DFT results

Formula; Symmetry; System; Theory; Remark; Result
Al2In3P2As3; Cm, no. 8; neutral Al vacancy (site 2 of 2), vs. pure elements, 30 atoms/cell; DFT (r2SCAN); doubtful; defect formation energy 4.6 eV
PtPdSTe; R3m, no. 160; freestanding sheet, 1 monolayer; optB88-vdW; doubtful; work function 5.7 eV
GaMg2Li (110) surface; Fm-3m, no. 225; 4.6-Å-thick slab; PET-OMAD-S (machine-learned potential); -; surface energy 0.6 J/m2
Ga3InO6; R3, no. 146; neutral In self-interstitial, vs. pure elements, 40 atoms/cell; SevenNet-0 (machine-learned potential); -; defect formation energy 5.5 eV
L10 MnGa; P4/mmm; -; DFT (PBEsol); -; volume 13 Å³/atom
Ni2CoSi6; Immm, no. 71; neutral Co antisite on the Ni site, supercell size: 36 atoms; DFT (PBEsol); -; density of states within about 0.4 eV of the Fermi level 0.171 states/eV per atom
Al6Cu2Ru; P-3m1, no. 164; -; PET-MAD-S 1.6 (machine-learned potential); without LO-TO splitting; top optical phonon 315 cm-1
Zn2Mg3O5; R-3m, no. 166; Zn-site Al, 1 out of 14; DFT (PBE); doubtful: it includes the strain energy of another functional's geometry; substitution energy -2.1 eV